{"compound": "Ca₂BiO₂(AsO₄)", "space_group": "Cmc2₁", "method": "r2SCAN", "shear modulus [GPa]": 32, "Young's modulus [GPa]": 84}
{"compound": "Pb5Bi2S8", "space_group": "Cmcm", "method": "r2SCAN+rVV10", "density [g/cm³]": 7.26, "energy above competing phases [meV/atom]": 14, "cohesive energy [eV/atom]": 3.58}
{"compound": "MgNiGe₂O₆", "space_group": "R3", "system": "double counting: following, bands: r2scan, kelvin: 600", "method": "r2SCAN+DMFT at 600 K", "share of one kind of magnetic ion in the states at the poorer edge of the gap by DMFT [%]": 40}
{"compound": "Cd₂GeO₄", "space_group": "Fd-3m", "system": "(110) surface plane", "method": "r2SCAN", "surface energy [J/m2]": 0.81}
{"compound": "lanthanum zinc chloride La₂Zn₂Cl", "space_group": "R-3m", "method": "r2SCAN", "density [g/cm³]": 6.01, "energy above competing phases [meV/atom]": -9, "cohesive energy [eV/atom]": 3.45, "states at Fermi level [per eV per atom]": 0.72}
{"compound": "nickel osmium oxide NiOsO₄", "space_group": "Cmmm", "method": "r2SCAN", "density [g/cm³]": 8.51, "energy above competing phases [meV/atom]": -36, "cohesive energy [eV/atom]": 5.19, "states at Fermi level [per eV per atom]": 0.29}
{"compound": "magnesium vanadium oxide MgV₂O₄", "space_group": "I4₁/a", "method": "r2SCAN+U", "bulk modulus [GPa]": 177}
{"compound": "MgBeSe2", "space_group": "I-42d", "method": "r2SCAN", "magnetic moment [μB/atom]": 0.00}
{"compound": "zinc beryllium selenide ZnBe₂Se₃", "space_group": "Cc", "method": "G₀W₀@HSE06", "least direct gap by G0W0 from HSE06 [eV]": 4.69, "excess of the least direct gap over the band gap by G0W0 from HSE06 [eV]": 0.29}
{"compound": "hafnium molybdenum carbide Hf₄MoC₄", "space_group": "I4/m", "method": "r2SCAN", "formation energy [eV/atom]": -0.81}
{"compound": "AgZn3GaS5", "space_group": "C2221", "method": "HSE06", "theoretical band gap [eV]": 2.78}
{"compound": "1T-VS₂", "method": "r2SCAN+DMFT at 600 K with a fixed double counting, paramagnetic", "paramagnet's gap by DMFT [eV]": 0.0, "mass enhancement by DMFT": 1.42, "instantaneous local moment by DMFT [μB]": 1.804}
{"compound": "NdTiBi₃ intermetallic", "space_group": "Pbcm", "system": "temperature: 1110, phases: both", "method": "r2SCAN+rVV10", "volume of the crystal at 1110 K, by ab initio dynamics [Å³ per atom]": 29.23}
{"compound": "Sc₂Fe₃Ga₄ intermetallic", "space_group": "Fmmm", "method": "r2SCAN", "remark": "not an altermagnet", "spin polarisation of a current along its best direction [%]": 0.00, "largest altermagnetic splitting [eV]": 0.00, "mean altermagnetic splitting [eV]": 0.000}
{"compound": "B2 MnNi", "space_group": "Pm-3m", "method": "r2SCAN+DMFT at 600 K with a fixed double counting", "magnetic ions' share of the states at the poorer edge of the gap by DMFT, taken as 0 if there is no gap or a wide band sets it [%]": 0.00}
{"compound": "TbYAl intermetallic", "space_group": "Pnma", "system": "without spin polarization", "method": "r2SCAN", "bulk modulus [GPa]": 56}
{"compound": "Bi₂Ge₃Se₆", "space_group": "R-3m", "system": "(0001) surface plane", "method": "r2SCAN+rVV10", "surface energy [J/m2]": 0.15}
{"compound": "Al₂CS", "space_group": "R-3m", "method": "r2SCAN", "magnetic moment [μB/atom]": 0.00}
{"compound": "molybdenum nitride MoN", "space_group": "P6₃/mmc", "method": "the RPA on formation and cohesion (on r2SCAN's orbitals)", "cohesive energy by the RPA [eV per atom]": 5.96, "formation energy by the RPA [eV per atom]": -0.399, "experiment": "MoN (phase not stated): formation enthalpy -70 kJ/mol, or -0.363 eV/atom"}
{"compound": "nickel tantalum oxide NiTaO₄", "space_group": "Cmmm", "method": "r2SCAN", "density [g/cm³]": 7.88, "energy above competing phases [meV/atom]": 90, "cohesive energy [eV/atom]": 6.15}
{"compound": "barium vanadium oxide BaV₄O₉", "space_group": "P4/n", "method": "r2SCAN+U", "largest atomic moment [μB]": 0.70, "magnetisation [T]": 0.00, "lead of parallel spins over the best other order [meV per magnetic atom]": -2}
{"compound": "La2Co2Ag", "space_group": "P4/mbm", "method": "r2SCAN", "density [g/cm³]": 7.43, "energy above competing phases [meV/atom]": 166, "cohesive energy [eV/atom]": 4.01, "states at Fermi level [per eV per atom]": 0.79}
{"compound": "CrGa4", "space_group": "Im-3m", "system": "(111) surface, no spin", "method": "r2SCAN", "surface energy [J/m2]": 1.66}
{"compound": "V₅Co intermetallic", "space_group": "Cmmm", "system": "(010) surface plane", "method": "r2SCAN", "surface energy [J/m2]": 2.61}